Simulation summary

At the PBEsol on HSE06 geometries level, the point defect Ru_Ti in tetragonal strontium titanate (space group I4/mcm, No. 140) (charge 0, spin 1, about C1 symmetry, nucleus: Sr with 12 O at 2.65 to 2.87 Å, 3.39 Å from the atom with the most spin) (remark: some of the distortion may be the host's own; the isotropic part lacks core polarization) shows an isotropic ⁸⁷Sr hyperfine coupling a of -0.69 MHz and an axial ⁸⁷Sr hyperfine coupling b (A∥ = a + 2b) of -0.17 MHz.

At the HSE06 level, the (Sr_Hf + Sr_Hf) complex in ferroelectric orthorhombic hafnium oxide (charge -1, spin 1/2, about C1 symmetry, nucleus: Sr with 8 O at 2.31 to 3.12 Å, part of the defect, 3.35 Å from the atom with the most spin) (remark: the electron may be partly the host's own; the isotropic part lacks core polarization) shows an isotropic ⁸⁷Sr hyperfine coupling a of 0.02 MHz and an axial ⁸⁷Sr hyperfine coupling b (A∥ = a + 2b) of -0.05 MHz.

At the PBEsol on HSE06 geometries level, the (Sr_Hf + H_i) complex in ordered Hf0.5Zr0.5O2 (space group Pc, No. 7) (polar orthorhombic phase, Hf and Zr in alternate (001) planes, charge 0, spin 1/2, about C1 symmetry, nucleus: Sr with 8 O at 2.30 to 3.03 Å and 1 H at 2.81 Å, part of the defect, 2.32 Å from the atom with the most spin) (remark: this charge is never the stable one; the isotropic part lacks core polarization) shows an isotropic ⁸⁷Sr hyperfine coupling a of -15.1 MHz and an axial ⁸⁷Sr hyperfine coupling b (A∥ = a + 2b) of -7.25 MHz.